First-principles data

CaYPd$_8$B$_2$ in P$\bar{3}$1m, neutral Va$_{B}$, 36-atom cell, from the pure elements by HSE06 (remark: doubtful: it includes the strain energy of another functional's geometry) → formation energy 1.02 eV
La$_2$Ni$_4$GeSi$_3$ in P$\bar{4}$m2, neutral Va$_{Ni}$ (site 1 of 3), 30-atom cell, from the pure elements by r²SCAN+rVV10 → formation energy 1.61 eV
Yb$_3$Pt$_4$ in R$\bar{3}$, neutral Va$_{Pt}$ (site 2 of 3), 28-atom cell, Yb-rich by r²SCAN (remark: doubtful) → formation energy -0.64 eV
Ta$_4$WRu$_3$ in I4/mmm, neutral Va$_{W}$, 32-atom cell, from the pure elements by optB88-vdW (remark: doubtful: it includes the strain energy of another functional's geometry) → formation energy 1.48 eV